First-principles data

Within MACE-MPA-0 (machine-learned potential), HfGeO4 (P21/c) (remark: without LO-TO splitting) is found to have a highest Γ-point phonon frequency of 759 1/cm.